DFT results

Within DFT-r2SCAN, Cu2CdHfSe2Te2 (space group Fmm2) (+0.5% biaxial strain in the (001) plane) (remark: doubtful) is found to have a mean electronic relative permittivity of 9.017 and a long-wavelength refractive index (mean over directions) of 3.003.
Within DFT-PBEsol, Ag2B (space group Pnnm, #58) is found to have a volume of 14.5 Å³/atom.
In3GaSbAs3 (space group Amm2, #38) was studied in optPBE-vdW, where its theoretical band gap equals 0.00 eV.
PrNiSi (space group P4/nmm) was studied in SevenNet-0 (machine-learned potential), where its bulk modulus equals 48 GPa.
Fr4ClBr3 (space group Pm-3m) was studied in DD-r²SCANH, where its theoretical band gap equals 6.95 eV.
Na2SnGeI6 (space group R3, #146) was studied in DFT (LDA), where its energy of formation equals -1.04 eV/atom.
Cu3AlGa2O6 (space group C2/m, #12) was studied in DFT-HSE06, where its theoretical band gap equals 2.80 eV.
LiMgCuSn (space group F-43m, #216) was studied in DFT-PBEsol, where its elastic constant C44 equals 54.65 GPa, its Drude plasma energy (mean over directions) equals 4.469 eV, its resistivity times mean free path, ρλ (mean over directions) equals 21.97 10⁻¹⁶ Ω m², its Poisson's ratio (Hill average) equals 0.282, its longitudinal speed of sound in a polycrystal equals 4.443 km/s and its transverse speed of sound in a polycrystal equals 2.447 km/s.